Simulation summary

Crystal  Space group  System  Method  Calculated band gap [eV]
BiHgAs  -  thin (11$\bar{2}$0)-oriented layer, about 8 Å thick, with In for the outermost Hg  HSE06 hybrid DFT  0.0
ZnPtSr  P$\bar{6}$2m  -  r2SCAN meta-GGA  0.0
La$_2$BaO$_2$  I4/mmm  (100) surface plane, 8.3 Å film  r2SCAN meta-GGA  0.0
L12 Co$_3$V  -  (311) surface plane, 4.2 Å film  PBEsol+DMFT  0.0
BeH$_2$  I$\bar{4}$2d  (110) surface plane, 8.3 Å film  HSE06 hybrid DFT  5.3
HfRu2Ge  Fm-3m  -  HSE06 hybrid DFT  0.5
Ir$_2$SrSi$_2$  Fmmm  -  N12  0.0
Sn$_2$AgSb  R$\bar{3}$m  -  r2SCAN meta-GGA  0.0